Calculated properties

| Compound | Case | Functional | Remark | Magnetic moment [μB/atom] |
|---|---|---|---|---|
| VNbS2Se2 | nanosheet | PW91 | doubtful | 0.21 |